Computed values

Compound & Case & Theory & Remark & Result \\
\hline
Ge(110) capped by a monolayer of F, one on each topmost Ge & etch step (*Ge)GeF3 + H(g) → *Ge• + GeHF3(g) (H• breaking the last Ge-Ge back bond; once the site has reacted with 2 F2), 1.36 nm² slab cell & RPBE//r²SCAN+rVV10 & not checked against measurements & E_ads of the reactant prior to reaction (more negative = stronger binding) 0.04 eV \\
α-cristobalite SiO2(101) with single silanols (one OH per surface Si) at 4.9 per nm² & reaction O-Ni(iPr-amd)* + H2S → O-Ni(SH)* + HiPr-amd (co-reactant's ligand exchange; following O-H* + Ni(iPr-amd)2 → O-Ni(iPr-amd)* + HiPr-amd; the grafted Ni is bonded to one O and one OH of the surface; iPr-amd = N,N'-diisopropylacetamidinato), in-plane supercell area 1.63 nm² & ωB97M-V//r²SCAN+rVV10 & not checked against measurements; the reference surface isn't in its lowest form; the reference surface relaxed to a lower form & adsorption energy before reaction, E(adsorbed) − E(separated) -0.36 eV; net reaction energy including product desorption, from separated reactants to separated products 0.42 eV; energy of the adsorbed products relative to the separated reactants, before desorption -0.68 eV; energy of desorption of the gaseous product 1.09 eV \\
Cl-covered Si(111) & reaction GeH2(g) + Cl* → GeH2Cl* (insertion in a surface bond) at a surface Si atom, 1.15 nm² cell & RPBE//r²SCAN+rVV10 & not checked against measurements & E(pre-reaction complex) − E(surface) − E(gas-phase reactant) 0.06 eV; relative energy of the product (non-interacting reactants taken as zero) -1.07 eV \\